Calculated properties

- GeSi5N8 in Pm, monoclinic: vdW-DF-C09 mean electron mass 0.51 electron masses
- AlGa2PAs2 in Imm2, orthorhombic: r²SCAN (remark: doubtful) mean electron mass 0.36 electron masses
- MgCd2ZnTe4 in I-4, tetragonal, under biaxial strain of -0.5% in the (001) plane: GGA-PBE mean electron mass 0.09 electron masses
- gamma-CuI in F-43m, +1% biaxial strain in the (111) plane: GGA-PBE mean electron mass 0.15 electron masses [lab value: unstrained CuI (F-43m): electron mass 0.33 m_e]
- Ba2SnO4 in Pnma: vdW-DF-cx mean electron mass 0.40 electron masses
- ScZnAlC2 in P-4m2, tetragonal: GGA-PBEsol mean electron mass 0.47 electron masses
- portlandite CaH2O2, under biaxial strain of +1.5% in the (0001) plane: PBE+D3(BJ) mean electron mass 0.48 electron masses
- Sb4S3Te3, sheet: GGA-PBE mean electron mass 0.15 electron masses
- niobium oxytribromide in C2/m, monoclinic: r²SCAN mean electron mass 2.07 electron masses
- Hf2GeO6 in Immm: GGA-PBE mean electron mass 0.53 electron masses
- Sr2CaMoO6 in Fm-3m, cubic, pressure: 3 GPa: GGA-PBE mean electron mass 0.86 electron masses
- AuBS2 in I-42d, tetragonal: GGA-PBEsol mean electron mass 0.23 electron masses
- B4 magnesium oxide: DFT-LDA mean electron mass 0.34 electron masses
- Cu2TaNbO6 in R32: DFT-LDA mean electron mass 0.56 electron masses
- LaLuTaNbO8 in P2, monoclinic, under biaxial strain of -1% in the (010) plane: GGA-PBEsol mean electron mass 2.21 electron masses
- Ge3Si3N8 in Cc, monoclinic, pressure: 10 GPa: r²SCAN mean electron mass 0.41 electron masses
- Al3B5N8 in Pmm2, orthorhombic: r²SCAN mean electron mass 0.67 electron masses
- Zn2SeTe in P3m1, trigonal, under biaxial strain of -2% in the (10-10) plane: DFT-LDA (remark: doubtful: the gap is so narrow that the bands may be inverted) mean electron mass 0.07 electron masses
- rubidium hexafluorostannate in P-3m1, trigonal, keeping the Rb2GeF6 lattice: SCAN mean electron mass 0.70 electron masses
- RbBe2BO3F2 in R32, rhombohedral, uniaxial strain ∥ [0001]: -3%: mBJ mean electron mass 0.64 electron masses
- SrAu2O4 in I41/a: GGA-PBEsol mean electron mass 2.28 electron masses
- In2GaAlS5O in Cm, monoclinic: optB88-vdW mean electron mass 0.17 electron masses
- Cs6OBr4 in R-3c, rhombohedral: GGA-PBEsol mean electron mass 0.36 electron masses
- ScTaO4 in I41md: GGA-PBE mean electron mass 0.94 electron masses
- Pb2HfTiO6 in Fm-3m, cubic: GGA-PBE (remark: doubtful) mean electron mass 0.81 electron masses
- Sc2AsPO8 in I-4m2, +1% uniaxial strain along [100]: optB88-vdW (remark: doubtful) mean electron mass 0.86 electron masses
- Cd4S2SeTe in Cm: r²SCAN mean electron mass 0.12 electron masses
- W2S3Te in Imm2, orthorhombic, uniaxial strain ∥ [100]: +0.5%: PBE+D3(BJ) mean electron mass 0.43 electron masses
- Li2CuW2O8 in P-1, triclinic, uniaxial strain ∥ [100]: +3%: r²SCAN (remark: doubtful) mean electron mass 1.30 electron masses
- Al4S3Se3 in P2/m, monoclinic, uniaxial strain ∥ [100]: -0.75%: PBEsol+D3(BJ) (remark: doubtful) mean electron mass 0.29 electron masses
- RbAgBr2 in P-3m1: GGA-PBEsol mean electron mass 0.28 electron masses
- Y3Ga2Al3N8 in Pm, on the lattice of In3Ga2Al3N8: r²SCAN mean electron mass 0.32 electron masses